Computed values

NiTe (R3̄m) was studied in DFT-LDA (remark: doubtful: it includes the strain energy of another functional's geometry), where its heat of formation equals -0.1 eV per atom. When NiTe (NiAs type, P63/mmc) is measured, the formation enthalpy is -8.52 kcal/mol (298 K). CdBe4STe4 (Imm2) was studied in HSE06@PBE, where its theoretical Eg equals 2.9 eV. ordered Sn₀.₂₅Ge₀.₅₆₂₅Si₀.₁₈₇₅ (P3m1) (+1.5% uniaxial strain along [0001]) was studied in GGA-PBEsol, where its mean transverse normal strain equals -0.249 %. Within GFN1-xTB (tight binding), B₂NAs (P3m1) is found to have a V/N of 10 Å3/atom. Within GW (G0W0 from PBEsol), ordered Sn₀.₂₅Si₀.₇₅O₂ (C2/m) is found to have a theoretical Eg of 5.3 eV. Within GGA-PBEsol, LaBi₂O₄Cl (P4/mmm) (on the lattice of YBi2O4Cl) is found to have a conduction-band effective mass of 0.25 m0. InGaAsSb (Pm) (-4.5% biaxial strain in the (010) plane) was studied in PET-MAD-S 1.6 (machine-learned potential), where its V/N equals 27 Å3/atom. WMo₃S₇Se (P3m1) (+2% biaxial strain in the (0001) plane) was studied in PBE+D3(BJ), where its strain energy per atom equals 11.79 meV per atom and its average in-plane stress (σxx + σyy)/2 (tensile > 0) equals 5.189 GPa. Within optB88-vdW, Nb5N6 (P63/mcm) is found to have an average DOS within approximately ±0.4 eV of the Fermi level of 0.317 states/eV per atom. ordered NiGe₀.₂₅Si₀.₇₅ (R3) (+1% biaxial strain in the (0001) plane) was studied in GGA-PBE, where its a-axis length equals 6.503 angstrom, its c-axis lattice parameter equals 7.931 angstrom, its ρ_calc equals 6.718 g/cm3, its average nearest-neighbour interatomic distance equals 2.393 angstrom, its shortest Ge–X distance (X in the first shell) equals 2.434 angstrom and its maximum distance from Ge to its first-shell neighbors equals 2.517 angstrom. Ti₂N₂O (I4/mmm) was studied in r²SCAN, where its heat of formation equals -2.2 eV per atom. TaTi₃Si₄ (Pmmm) was studied in GGA-PBEsol, where its V/N equals 14 Å3/atom. BaCaSn2O6 (Imm2) was studied in MACE-MPA-0 (machine-learned potential), where its V/N equals 14 Å3/atom. In₄ISe₂S (Cm) (at 2 GPa) was studied in rev-vdW-DF2, where its a-axis length equals 10.97 angstrom, its lattice parameter b equals 7.088 angstrom, its c-axis lattice parameter equals 7.913 angstrom, its ρ_calc equals 5.941 g/cm3, its average nearest-neighbour interatomic distance equals 2.817 angstrom and its shortest Se–X distance (X in the first shell) equals 2.679 angstrom. Within DFT-LDA, Ta₃Mo₃C₄ (P3m1) is found to have an average DOS within approximately ±0.4 eV of the Fermi level of 0.478 states/eV per atom. HgCdSeTe (Pmm2) (-4.5% biaxial strain in the (010) plane) was studied in r²SCAN, where its a-axis length equals 4.311 angstrom, its lattice parameter b equals 4.726 angstrom, its c-axis lattice parameter equals 6.046 angstrom, its ρ_calc equals 7.005 g/cm3, its average nearest-neighbour interatomic distance equals 2.696 angstrom and its shortest Cd–X distance (X in the first shell) equals 2.666 angstrom.